DFT results

## the reaction NH2NH* → NH2* + NH* on Mo(110)
harmonic transition-state theory on RPBE//rev-vdW-DF2 results
log10(kf/s⁻¹) at 200 °C: 9.8
log10(kf/s⁻¹) at 300 °C: 10.5
log10(kf/s⁻¹) at 400 °C: 11.0
log10 of the reverse rate constant in s⁻¹ at 300 °C, per site at unit coverages: -10.6